Computed values

Task: estimate the r2SCAN ΔSCF on r2SCAN+rVV10 geometries result for a C atom (bonded to 2 H, O and C) of intact adsorbed SiMe3(OEt) on dehydrated amorphous SiO<sub>2</sub> surface exposing strained silicon atoms and bearing 1.4 free OH groups per square nanometer (adsorbed at an areal density of 0.69/nm²) (remark: not checked against measurements; one small patch, and a learned potential made the glass; the surface is metastable, as it has a lower form).
Answer: core-level C 1s binding-energy shift (relative to C bonded to 2 H, O and C in gaseous SiMe3(OEt)) 0.93 eV, initial-state part of the C 1s shift (relative to C bonded to 2 H, O and C in gaseous SiMe3(OEt)) 1.71 eV and final-state (screening) part of the C 1s shift (relative to C bonded to 2 H, O and C in gaseous SiMe3(OEt)) -0.78 eV